orthorhombic Ta5B2P (space group Fmmm), neutral vacancy on the tantalum sublattice (9-fold site), 32-site supercell / r2SCAN / average displacement of first-nearest-neighbor atoms away from the defect site: -0.032 Å / largest displacement of a host atom: 0.110 Å
Zn8S5Te3 (space group Cm), neutral Te-on-S antisite (site 2 of 5), 32-atom cell / HSE06 / average displacement of first-nearest-neighbor atoms away from the defect site: 0.200 Å / largest displacement of a host atom: 0.211 Å
hexagonal BaMg6Ga4 (space group P-6m2), neutral vacancy on the gallium sublattice (9-fold site), 33-site supercell / r2SCAN / average displacement of first-nearest-neighbor atoms away from the defect site: -0.045 Å / largest displacement of a host atom: 0.231 Å
rhombohedral Ca4N2ClI (space group R-3m), neutral vacancy on the iodine sublattice, 32-site supercell / r2SCAN / average displacement of first-nearest-neighbor atoms away from the defect site: -0.031 Å / largest displacement of a host atom: 0.031 Å
YSc2Hf3N6 (space group C2/m), neutral Sc vacancy, 36-atom cell / r2SCAN / average displacement of first-nearest-neighbor atoms away from the defect site: 0.126 Å / largest displacement of a host atom: 0.138 Å
monoclinic CuGaSn3O8 (space group Cm), neutral vacancy on the oxygen sublattice (site 4 of 6), 26-site supercell / r2SCAN / average displacement of first-nearest-neighbor atoms away from the defect site: -0.067 Å / largest displacement of a host atom: 0.158 Å
monoclinic MgV2Cl6 (space group C2/m), neutral vacancy on the vanadium sublattice, 27-site supercell / r2SCAN+D3(BJ) (remark: not the ground state) / average displacement of first-nearest-neighbor atoms away from the defect site: 0.121 Å / largest displacement of a host atom: 0.186 Å
monoclinic Sc2ZnSnN4 (space group Pm), neutral vacancy on the nitrogen sublattice (next to 3 Sc and 1 Sn), 32-site supercell / r2SCAN / average displacement of first-nearest-neighbor atoms away from the defect site: -0.031 Å / largest displacement of a host atom: 0.165 Å
rhombohedral Ba6PdAu2Ag (space group R3), neutral silver antisite on the gold site (next to 6 Ba and 1 Pd), 30-site supercell / PBEsol / average displacement of first-nearest-neighbor atoms away from the defect site: 0.042 Å / largest displacement of a host atom: 0.078 Å
tetragonal Y4BiTe3 (space group I4/mmm), neutral bismuth antisite on the tellurium site (site 1 of 2), 40-site supercell / r2SCAN / average displacement of first-nearest-neighbor atoms away from the defect site: -0.001 Å / largest displacement of a host atom: 0.007 Å
tetragonal Ru2PtGa3 (space group P4/mmm), neutral vacancy on the gallium sublattice (next to 6 Ga, 4 Pt and 4 Ru), 24-site supercell / r2SCAN / average displacement of first-nearest-neighbor atoms away from the defect site: -0.015 Å / largest displacement of a host atom: 0.070 Å
monoclinic Ga5Al3As4Sb4 (space group Cm), neutral arsenic antisite on the antimony site (site 3 of 4), 32-site supercell / r2SCAN / average displacement of first-nearest-neighbor atoms away from the defect site: -0.125 Å / largest displacement of a host atom: 0.146 Å
trigonal ordered PtS0.2Se1.8 (space group P3m1), neutral vacancy on the selenium sublattice (site 2 of 9), 60-site supercell / r2SCAN+D3(BJ) / average displacement of first-nearest-neighbor atoms away from the defect site: 0.053 Å / largest displacement of a host atom: 0.112 Å
Y3RuAl3Sn2 (space group P31m), neutral Sn vacancy, 27-atom cell / r2SCAN / average displacement of first-nearest-neighbor atoms away from the defect site: -0.021 Å / largest displacement of a host atom: 0.063 Å
hexagonal MgScGa (space group P6_3/mmc), neutral vacancy on the gallium sublattice, 36-site supercell / r2SCAN / average displacement of first-nearest-neighbor atoms away from the defect site: -0.032 Å / largest displacement of a host atom: 0.237 Å
orthorhombic Si3CGe2 (space group C222_1), neutral vacancy on the silicon sublattice (next to 1 C), 24-site supercell / r2SCAN (remark: doubtful: the result may have an error that comes from the set-up or the analysis) / average displacement of first-nearest-neighbor atoms away from the defect site: 0.350 Å